Computed values

iron(II) sulfide (P63/mmc)
functional: PBEsol+DMFT
remark: doubtful: the result may owe much to the strain of another method's geometry
maximum PM-phase persistent d-shell moment: 0.662 μ_B
highest instantaneous on-site magnetic moment of the d electrons: 1.819 μ_B
effective mass enhancement: 1.806